Q: What does r2SCAN-D4//ωB97X-D3(BJ) give for the exchange reaction HfH₃F(g) + AlH₃(g) → HfH₄(g) + AlH₂F(g) (remark: not checked against measurements)?
A: The ΔH of reaction at 298 K is 69.8 kJ/mol.